DFT results

compound, symmetry, system, experimental value, theory, remark, result
farringtonite Mg3(PO4)2, P21/c, F on O's site, -, the study of a defect in HSE06 (on r2SCAN's structures), -, "HSE06 dopant donor ionization energy E_C − E_D 2.19 eV; defect acceptor ionization energy E_A − E_V calculated with HSE06 4.94 eV; min(E_T − E_V, E_C − E_T) for the deepest defect level in HSE06 2.19 eV"
CuZn2ScO4, P-3m1, -, -, hybrid DFT (HSE06), -, computed band gap 2.77 eV
zirconium digermanide(021), Cmcm, slab: large, -, DFT (r2SCAN), -, r²SCAN ΔE_ads(H) -0.19 eV
Rh₃Pd₄As₁₀P₄(100), P2₁/c, slab: large, -, DFT (r2SCAN), -, ΔE_ads(CO) at the r²SCAN level -0.72 eV
Al2WO6, P42/mnm, -, -, DFT (r2SCAN), -, mass density 6.40 g/cm^3; energy relative to the most stable decomposition products 13 meV per atom; cohesion energy 6.43 eV per atom
MnTi₂O₆, P4₂/mnm, "element: O, u: Mn 0.7", -, r2SCAN+U with 0.7 eV on Mn, -, formation energy of a surface O vacancy -0.20 eV
Ho₃Pt₂(111), P4/mbm, -, -, DFT (r2SCAN), -, work function 3.53 eV
In₁₄WN₁₆, Pmn2₁, -, -, DFT (r2SCAN), -, shear modulus G 50 GPa; modulus of elasticity in tension 134 GPa
ZnSc(PO₄)(SO₄), I4̄m2, -, -, DFT (r2SCAN), -, magnetic moment 0.00 μB per atom
MgZn₂Be₃Te₆, Pna2₁, -, -, hybrid DFT (HSE06), -, computed band gap 2.91 eV
RbBa2Sr2Ca2H5S4, Ccce, -, -, r2SCAN0, -, magnetic moment 0.00 μB per atom
HgZn₂Si₃As₆, Fdd2, -, -, DFT (r2SCAN), -, K_0 74 GPa
KGaTe₂(301), I4/mcm, -, -, r2SCAN+rVV10, -, surface energy per unit area 0.37 J/m^2
TlBaMg₂VO₄(PO₄)₂, P3̄, -, -, hybrid DFT (HSE06), -, computed band gap 3.79 eV
Mg₃Al₂Si₃O₁₂, Ia3̄d, -, "density = 3.6 g/cm³ (pyrope, printed as specific gravity)", DFT (r2SCAN), -, mass density 3.58 g/cm^3; energy relative to the most stable decomposition products 19 meV per atom; cohesion energy 6.12 eV per atom
Co6GeSi, Pmmn, (100) surface, -, DFT (r2SCAN), -, surface energy per unit area 1.83 J/m^2
Pd₂PtCu₄, R3̄m, -, -, DFT (r2SCAN), -, shear modulus G 68 GPa; modulus of elasticity in tension 182 GPa
MgGaSiN₃, P2₁, -, -, hybrid DFT (HSE06), -, E_form -1.01 eV per atom
trirutile Al₂TeO₆, -, point defect Fᵢ, -, "the study of a defect (r2SCAN, against HSE06's band edges)", -, ΔH_f of the defect at E_F = E_VBM + E_g/2 in its most favorable growth limit 5.70 eV
BaSrCoUO₆, P1̄, -, -, r2SCAN+U, -, magnetic moment 0.00 μB per atom
NiTe₃(001), P2/m, NM calculation, -, r2SCAN+rVV10, -, surface energy per unit area 0.32 J/m^2
aluminium molybdate, R3̄c, -, -, DFT (r2SCAN), -, mass density 3.25 g/cm^3; energy relative to the most stable decomposition products -26 meV per atom; cohesion energy 5.88 eV per atom
CuMgTeI, P4̄2₁m, -, -, hybrid DFT (HSE06), -, E_form -0.70 eV per atom
Cu5V12O30, P-1, -, -, r2SCAN+U, the magnetic order is undecided, maximum local magnetic moment 0.71 Bohr magnetons; μ_0M_s 0.15 T; energy gain of the FM state over the most stable alternative spin configuration 0.0 meV per magnetic atom
Hf2Sb, I4/mmm, -, -, DFT (r2SCAN), -, K_0 123 GPa
In6AlAs7, Cm, -, -, r2SCAN+rVV10, -, average volume per atom 27.2 Å³/atom
HgSc₇N₇, P4/mmm, -, -, DFT (r2SCAN), -, computed band gap 0.00 eV
tungsten sulfide selenide(100), Pnnm, -, -, "HSE06, as a correction to r2SCAN+rVV10", -, HSE06 ionization potential of the most stable surface 5.26 eV; HSE06 electron affinity 3.76 eV
RbTlPdI₄, Pmmm, -, -, vdW-DF-cx, -, computed band gap 0.75 eV
GeTa₂O₆, P1̄, -, -, DFT (r2SCAN), -, average surface energy γ_avg of the Wulff particle 0.62 J/m^2; dominant facet family's share of the equilibrium crystal shape (ECS) area 52 %; flatness of the equilibrium crystal habit 2.12; crystal elongation from the Wulff construction 1.04; sphericity Ψ of the equilibrium particle shape 0.80; formation energy of a 5 nm nanoparticle -2.611 eV per atom
Ca₂CdS₃, P3̄m1, -, -, G0W0@r2SCAN (with r2SCAN's spin-orbit coupling added), -, "computed min. direct gap (G0W0, incl. SOC) 4.41 eV; computed E_g,dir − E_g (G0W0+SOC) 0.18 eV"
Nd₂Ni₁₂P₇, P6̄, -, -, DFT (r2SCAN), -, E_form -0.78 eV per atom